DFT results

## monoclinic BaSb2P [C2/m, no. 12], neutral barium vacancy, 32-atom simulation cell, with respect to the elemental phases
GGA-PBEsol results
E_form: 3.79 eV

## trigonal W2TiMoTe8 [P3m1, no. 156], neutral tungsten vacancy (site 2 of 2), 36-atom simulation cell, with respect to the elemental phases
rev-vdW-DF2 results
remark: doubtful: it includes the strain energy of another functional's geometry
E_form: 2.82 eV

## La2YScO6 [P21/c], (010) surface, 5.9 Å film
GGA-PBEsol results
EA: 2.10 eV

## CdSbO2Cl [P21/m], (010) surface, 10.0 Å film
LDA results
EA: 3.60 eV

## cubic perovskite BaMoO3, hafnium substituting for molybdenum, 1/8 substitution
HSE results
remark: doubtful
energy of substitution: -5.07 eV

## orthorhombic InGa2AlP2As2 [Fmm2, no. 42]
vdW-DF2 results
V/N: 25.2 Å³ per atom

## hexagonal Ca2HfIr3 [P6_3/mmc, no. 194], neutral hafnium-on-iridium antisite, 36-atom simulation cell, with respect to the elemental phases
HSE results
remark: doubtful: it includes the strain energy of another functional's geometry
E_form: 1.82 eV

## monoclinic TaNbAsP [Cm, no. 8]
r²SCAN results
mean interatomic distance between niobium and its 6 nearest neighbouring atoms: 2.584 angstrom
mean interatomic distance between tantalum and its 6 nearest neighbouring atoms: 2.578 angstrom

## CeTi2O6 [P-31m], (11-20) surface, 7.6 Å film
r²SCAN results
calculated Eg: 1.82 eV
expt.: bulk CeTi2O6 (C2/m): band gap = 2.7 eV

## orthorhombic PdAu5InSb [Amm2, no. 38]
GGA-PBEsol results
V/N: 17.9 Å³ per atom

## Ta2Nb4Si5 [C2/c], neutral Nb-on-Ta antisite, 44-atom cell, from the pure elements
r²SCAN results
E_form: -0.15 eV

## monoclinic PtSTe [C2/m, no. 12], neutral platinum-on-sulfur antisite, 36-atom simulation cell, with respect to the elemental phases
r2SCAN+D3(BJ) results
E_form: 0.68 eV

## trigonal In4PAsSb2(11-20) [P3m1, no. 156], film 6.6 angstroms in thickness
HISS+SOC results
EA: 4.07 eV

## ZnO2 [Pa-3], B substituting for Zn, 1 in 8
r2SCAN+rVV10 results
energy of substitution: 0.42 eV

## triclinic In3GaP2Sb2 [P1, no. 1], silicon substituting for gallium, 1/4 substitution
LDA results
remark: doubtful: it includes the strain energy of another functional's geometry
energy of substitution: 1.06 eV

## SC16 GaAs [Pa-3], Bi substituting for As, 1 in 16
r2SCAN50 results
remark: doubtful
calculated largest eigenvalue gap in the neighborhood of the Fermi level: 1.419 eV
calculated ε(lowest unoccupied) − ε(highest occupied): 1.419 eV
expt.: GaAs (phase not stated): band gap = 1.43 eV (low-temperature grown)

## stannite copper cadmium germanium sulfide(100), film 5.5 angstroms in thickness
r²SCAN results
mean nearest-neighbour distance: 2.213 angstrom
slab thickness d between the centres of the outermost atoms: 5.379 angstrom
smallest interatomic separation: 2.148 angstrom

## half-Heusler NbCoGe(110), film 6.0 angstroms in thickness
GGA-PBEsol results
WF: 4.35 eV

## Mg2AuGa2 [C2/m], Al substituting for Mg (9-fold site), 1 in 12
PET-MAD-S 1.6 (machine-learned potential) results
energy of substitution: 0.67 eV

## tetragonal nickel cobalt oxide (NiCo2O4) [I4_1/amd, no. 141], gold substituting for nickel, 1/4 substitution
r²SCAN results
remark: doubtful: it includes the strain energy of another functional's geometry
energy of substitution: 2.98 eV

## Mg3Ga [Pm-3m], (111) surface, 7.5 Å film
LDA results
D(E) averaged from about 0.2 eV below to about 0.2 eV above EF: 0.384 states/eV per atom

## TaPdTe5 [Cmcm], sheet, 2 layers
r2SCAN+D3(BJ) results
mean nearest-neighbour distance: 2.731 angstrom
out-of-plane distance between the outermost atoms: 11.27 angstrom
mean layer spacing: 6.740 angstrom

## tetragonal PrCo2Si2(100) [I4/mmm, no. 139], film 3.9 angstroms in thickness
r²SCAN results
D(E) averaged from about 0.2 eV below to about 0.2 eV above EF: 0.453 states/eV per atom
spin polarization around the Fermi energy: 35.20 %
maximum site-projected spin moment: 1.618 Bohr magnetons

## hexagonal MnAu2Al [P6_3/mmc, no. 194]
r²SCAN results
D(E) averaged from about 0.4 eV below to about 0.4 eV above EF: 0.254 states/eV per atom
spin polarization around the Fermi energy: -2.29 %
maximum site-projected spin moment: 4.422 Bohr magnetons

## beta-Al2TiO5 [Cmcm], Sc substituting for Ti, 1 in 6
r²SCAN results
calculated largest eigenvalue gap in the neighborhood of the Fermi level: 3.366 eV
calculated ε(lowest unoccupied) − ε(highest occupied): 0.000 eV

## BaPdZnAl [R3m], neutral Pd-on-Zn antisite, 32-atom cell, from the pure elements
optB88-vdW results
remark: doubtful: it includes the strain energy of another functional's geometry
E_form: -0.59 eV

## MgSc2Au4In, (11-20)-oriented slab, ~12 Å thick ({110} of the parent cubic lattice)
HSE results
WF: 3.99 eV

## monoclinic InAlB2N4 [Pm, no. 6], neutral boron vacancy (site 1 of 2), 32 atoms per supercell
HSE results
calculated largest eigenvalue gap in the neighborhood of the Fermi level: 1.903 eV
calculated ε(lowest unoccupied) − ε(highest occupied): 0.486 eV
net μ_spin per cell: 3 Bohr magnetons
maximum site-projected spin moment: 0.543 Bohr magnetons

## monoclinic thallous carbonate (Tl2CO3) [C2/m, no. 12], (001) surface, film 6.4 angstroms in thickness
HSE results
ionisation energy: 6.20 eV

## trigonal BaSr2Ca4 [P3m1, no. 156]
GGA-PBEsol results
D(E) averaged from about 0.2 eV below to about 0.2 eV above EF: 1.352 states/eV per atom
modulus of rigidity (Hill average): 7.30 GPa
isotropic Young's modulus in the Voigt–Reuss–Hill (VRH) scheme: 18.69 GPa
stiffness matrix element C11: 24.24 GPa
stiffness matrix element C12: 12.02 GPa
stiffness matrix element C13: 4.95 GPa

## cubic Au4GeSb3 [Pm-3m, no. 221], neutral gold vacancy (next to 6 Sb), 32-atom simulation cell, with respect to the elemental phases
LAK results
remark: doubtful: it includes the strain energy of another functional's geometry
E_form: 0.05 eV

## tetragonal Ba5Bi2O2 [P4/mmm, no. 123], selenium substituting for bismuth (12-fold site), 1/8 substitution
HSE results
remark: doubtful
net μ_spin per cell: 1 Bohr magnetons